Calculated properties

Compound & Symmetry & Theory & Formation energy [eV/atom] \\
\hline
CuBe$_{15}$S$_{16}$ & I-42m, no. 121 & DFT (r2SCAN) & -1.14 \\